Simulation summary

When Sn on S's site in free-standing monolayer SnS (puckered) is calculated with r²SCAN+rVV10+SOC (remark: such values missed their lab check), the (+/0) donor level above the valence band is 0.40 eV, the (+/0) donor level below the conduction band is 1.38 eV, the Fermi-level position of the +1/0 charge-state transition, with the vacuum level as zero is -4.56 eV, the (0/−) acceptor level above the valence band is 1.18 eV, the (0/−) acceptor level below the conduction band is 0.60 eV and the Fermi-level position of the 0/-1 charge-state transition, with the vacuum level as zero is -3.78 eV.

When Ge substitutional at the S site of freestanding single-layer 1T-HfS2 is calculated with r²SCAN+rVV10 (remark: depends on the cell's size; such values missed their lab check), the (+/0) donor level above the valence band is 1.18 eV, the (+/0) donor level below the conduction band is 0.44 eV and the Fermi-level position of the +1/0 charge-state transition, with the vacuum level as zero is -5.53 eV.

We ran DD-RSH-CAM on B on Ce's site in ceria (CeO2) in Fm-3m (remark: r2SCAN misplaces the host's 4f levels; this method missed its lab check) and found that its (3+/−) transition level above the valence band is 1.98 eV and its (3+/−) transition level below the conduction band is 3.16 eV.

When an aluminum-on-titanium substitution in tetragonal TiBaO3 in P4mm is calculated with r²SCAN with HSE06 band edges + a polaron self-interaction correction (remark: the perfect host is probably unstable at 0 K; a charge may not be stable; the host's gap is unsure; the carriers probably lie mostly on the host's atoms; this method missed its lab check), the (+/0) donor level above the valence band is 0.49 eV, the (+/0) donor level below the conduction band is 2.82 eV, the (0/−) acceptor level above the valence band is 0.57 eV and the (0/−) acceptor level below the conduction band is 2.74 eV.

We ran DD-RSH-CAM on the chlorine interstitial in inverse spinel SnZn2O4 in P4122 (remark: a lower state may be missing; the host's gap may be too wide; this method missed its lab check) and found that its (+/−) transition level above the valence band is 3.94 eV and its (+/−) transition level below the conduction band is 0.84 eV.

We ran HSE on the palladium interstitial in monoclinic HfO2 (remark: a lower state may be missing; less sure for a partly filled d or f shell; a charge may not be stable; the host's gap may be too narrow; this method missed its lab check) and found that its (2+/+) double donor level above the valence band is 2.94 eV, its (2+/+) double donor level below the conduction band is 2.75 eV, its (+/0) donor level above the valence band is 3.15 eV and its (+/0) donor level below the conduction band is 2.53 eV.

When a cobalt-on-silicon substitution in sinoite (Si2ON2) is calculated with r²SCAN with HSE06 band edges (remark: less sure for a partly filled d or f shell; the host's gap may be too narrow; this method missed its lab check), the (+/0) donor level above the valence band is 0.72 eV, the (+/0) donor level below the conduction band is 5.89 eV, the (0/−) acceptor level above the valence band is 1.97 eV, the (0/−) acceptor level below the conduction band is 4.65 eV, the (−/2−) double acceptor level above the valence band is 3.91 eV and the (−/2−) double acceptor level below the conduction band is 2.70 eV.

We ran DD-r²SCAN on a vacancy on the gallium sublattice in beta-Ga2O3 (4-fold O-coordinated Ga site, mean distance 1.84 Å, total magnetic moment 1 μB for q = -2 and 0 μB for q = -3, metastable configuration for q = -2) (remark: one charge is never the lowest (negative U)) and found that its (2−/3−) triple acceptor level above the valence band is 2.61 eV and its (2−/3−) triple acceptor level below the conduction band is 2.93 eV.

We ran rev-vdW-DF2 on adsorbed Zr atom (Zr_ad) on free-standing monolayer 1T-ZrSe2 (remark: such values missed their lab check) and found that its (−/2−) double acceptor level above the valence band is 0.71 eV, its (−/2−) double acceptor level below the conduction band is -0.25 eV and its Fermi-level position of the -1/-2 charge-state transition, with the vacuum level as zero is -5.05 eV.

We ran HSE on O substitutional at the S site of freestanding single-layer 1T-ZrS2 (remark: the defect holds the carrier little better than the perfect sheet does; such values missed their lab check) and found that its (2+/0) transition level above the valence band is -0.13 eV, its (2+/0) transition level below the conduction band is 2.19 eV and its Fermi-level position of the +2/0 charge-state transition, with the vacuum level as zero is -7.24 eV.

We ran r²SCAN on the copper interstitial adjacent to substitutional carbon in diamond cubic Si in Fd-3m (total magnetic moment 0 μB for q = +1 and 1 μB for q = 0) (remark: one charge is never the lowest (negative U); the pair isn't bound at some charges; this method missed its lab check) and found that its (+/0) donor level above the valence band is 0.63 eV and its (+/0) donor level below the conduction band is 0.15 eV.

We ran rev-vdW-DF2 on an adatom of Cl on free-standing monolayer 1T-SnS2 (remark: such values missed their lab check) and found that its (+/−) transition level above the valence band is 1.14 eV, its (+/−) transition level below the conduction band is 0.35 eV and its Fermi-level position of the +1/-1 charge-state transition, with the vacuum level as zero is -5.81 eV.

As measured, GaAs (F-43m) has a defect level below the conduction band of 5.839 meV (for Si, donor, Ga site, low temperature). As measured, GaAs (zincblende, F-43m) has a defect level below the conduction band of 0.0058 eV (for Si, donor, Ga site). We ran r²SCAN with HSE06 band edges + a hydrogenic model with r²SCAN's band mass on a silicon-on-gallium substitution in zinc-blende GaAs (remark: spin-orbit coupling matters here, and is left out; not converged with the cell's size; this method missed its lab check) and found that its (+/0) donor level above the valence band is 1.35 eV and its (+/0) donor level below the conduction band is 0.01 eV.

When a phosphorus-on-zinc substitution in ZnTe in F-43m is calculated with HSE (remark: spin-orbit coupling matters here, and is left out; a charge may not be stable), the (−/2−) double acceptor level above the valence band is 1.85 eV, the (−/2−) double acceptor level below the conduction band is 0.47 eV, the (2−/3−) triple acceptor level above the valence band is 1.96 eV and the (2−/3−) triple acceptor level below the conduction band is 0.36 eV.

When substitutional nickel in C in Fd-3m (total magnetic moment 1 μB for q = +1 and 2 μB for q = 0) is calculated with r²SCAN (remark: the spin is unsure; this method missed its lab check), the (+/0) donor level above the valence band is 1.11 eV and the (+/0) donor level below the conduction band is 3.25 eV.

When interstitial As in 2H-MoSe2 in P63/mmc is calculated with r²SCAN+rVV10 with HSE06 band edges (remark: a lower state may be missing), the (2+/−) transition level above the valence band is 0.40 eV and the (2+/−) transition level below the conduction band is 1.00 eV.

When a tellurium-on-arsenic substitution in zinc-blende InAs in F-43m is calculated with r²SCAN+rVV10 with HSE06 band edges + a hydrogenic model with r²SCAN's band mass (remark: spin-orbit coupling matters here, and is left out; this method missed its lab check), the (+/0) donor level above the valence band is 0.42 eV and the (+/0) donor level below the conduction band is 0.00 eV.

When N on O's site in amorphous In-Ga-Zn oxide (In:Ga:Zn = 2:2:1) (at an O site originally bonded to Ga at 1.79 Å, In at 2.10 Å, In at 2.12 Å) is calculated with HSE (remark: a learned potential made the glass; not checked against measurements, and a related check on crystals missed; one site in one model), the (+/−) transition level above the valence band is 1.62 eV.

When a platinum-on-zirconium substitution in ZrO2 in P42/nmc is calculated with HSE (remark: spin-orbit coupling matters here, and is left out; less sure for a partly filled d or f shell; a charge may not be stable; the host's gap may be too narrow), the (5+/4+) transition level above the valence band is 0.67 eV, the (5+/4+) transition level below the conduction band is 5.07 eV, the (4+/3+) transition level above the valence band is 0.71 eV and the (4+/3+) transition level below the conduction band is 5.03 eV.

We ran HSE on a hydrogen-on-arsenic substitution in AlIn3As4 in P-43m (ordered phase of the alloy) (remark: spin-orbit coupling matters here, and is left out) and found that its (2+/0) transition level above the valence band is 0.49 eV and its (2+/0) transition level below the conduction band is 0.55 eV.

When a zinc-on-aluminum substitution in α-Al2O3 (most stable geometry for each charge state) is calculated with r²SCAN (remark: not checked against measurements), the (+/0) donor level above the valence band is 0.24 eV, the linear pressure coefficient of ε(+1/0) − E_VBM is 0 meV/GPa and the pressure dependence of the (+1/0) level depth below E_C, d(E_C − E_T)/dP is 50 meV/GPa.

We ran r²SCAN with HSE06 band edges + a polaron self-interaction correction on a scandium-on-zirconium substitution in ZrSiO4 in I41/amd (remark: less sure for a partly filled d or f shell; a charge may not be stable; the host's gap may be too narrow; this method missed its lab check) and found that its (0/−) acceptor level above the valence band is 0.88 eV and its (0/−) acceptor level below the conduction band is 5.56 eV.

When interstitial O in amorphous In-Ga oxide (In:Ga = 1:1) (at a site where it rests at charge 0 as a peroxide ion, with O bonded to Ga at 2.00 Å, In at 2.16 Å, and O bonded to In at 2.22 Å, In at 2.34 Å, In at 2.53 Å) is calculated with HSE (remark: a learned potential made the glass; not checked against measurements, and a related check on crystals missed; one site in one model), the (0/2−) transition level above the valence band is 1.86 eV.

We ran HSE on the hydrogen interstitial adjacent to a vacancy on the sulfur sublattice in zinc-blende ZnS in F-43m (most stable geometry for each charge state) (remark: not checked against measurements) and found that its (+/−) transition level above the valence band is 2.60 eV, its linear pressure coefficient of ε(+1/-1) − E_VBM is -43 meV/GPa and its pressure dependence of the (+1/-1) level depth below E_C, d(E_C − E_T)/dP is 106 meV/GPa.

When O on Te's site beside a vacancy of Te in the same plane in free-standing monolayer 2H-MoTe2 is calculated with dielectric-dependent range-separated hybrid r²SCAN (remark: a charge is only barely stable; such values missed their lab check), the (+/0) donor level above the valence band is 0.07 eV, the (+/0) donor level below the conduction band is 1.83 eV and the Fermi-level position of the +1/0 charge-state transition, with the vacuum level as zero is -5.33 eV.

When the sodium interstitial in Al2MgO4 spinel is calculated with DD-RSH-CAM + a hydrogenic model with r²SCAN's band mass (remark: a lower state may be missing; the host's gap may be too wide; this method missed its lab check), the (+/0) donor level above the valence band is 9.15 eV and the (+/0) donor level below the conduction band is 0.08 eV.

When a gold-on-gallium substitution in wurtzite GaN (most stable geometry for each charge state) is calculated with DD-r²SCAN (remark: not checked against measurements), the (0/−) acceptor level above the valence band is 1.84 eV, the linear pressure coefficient of ε(0/-1) − E_VBM is 5 meV/GPa and the pressure dependence of the (0/-1) level depth below E_C, d(E_C − E_T)/dP is 32 meV/GPa.

We ran G0W0@r²SCAN + r²SCAN relaxation energies on interstitial Al in α-quartz GeO2 in P3121 (remark: a lower state may be missing; an unsure finite-size correction; the host's gap may be too narrow; the carriers probably lie mostly on the host's atoms; not converged with the cell's size; not checked against measurements) and found that its (3+/+) transition level above the valence band is 3.41 eV.

When Al on Ti's site next to N on O's site in anatase TiO2 in I41/amd (in its lowest form at each charge) is calculated with r²SCAN (remark: the pair may not be bound; not checked against measurements), the (+/2−) transition level above the valence band is 1.57 eV, the linear pressure coefficient of ε(+1/-2) − E_VBM is -22 meV/GPa and the pressure dependence of the (+1/-2) level depth below E_C, d(E_C − E_T)/dP is 19 meV/GPa.

When the silicon interstitial in zinc-blende GaP is calculated with r²SCAN with HSE06 band edges (remark: a lower state may be missing; the guest may have taken a host atom's site), the (2+/0) transition level above the valence band is 1.13 eV, the (2+/0) transition level below the conduction band is 1.13 eV, the (0/−) acceptor level above the valence band is 1.55 eV, the (0/−) acceptor level below the conduction band is 0.71 eV, the (−/2−) double acceptor level above the valence band is 1.81 eV and the (−/2−) double acceptor level below the conduction band is 0.45 eV.

When an extra Zn atom in amorphous Si4O5N2 (mean over cells' lowest sites) is calculated with r²SCAN+rVV10 on r²SCAN geometries (remark: not checked against measurements; a learned potential made the glass; charge or spin leaves the guest in some cells), the (2+/+) double donor level above the valence band is 1.28 eV and the (+/0) donor level above the valence band is 1.71 eV.

When a hydrogen-on-oxygen substitution in bixbyite In2O3 is calculated with DD-RSH-CAM + a hydrogenic model with r²SCAN's band mass (remark: the host's gap may be too wide; this method missed its lab check), the (+/0) donor level above the valence band is 3.65 eV and the (+/0) donor level below the conduction band is 0.03 eV.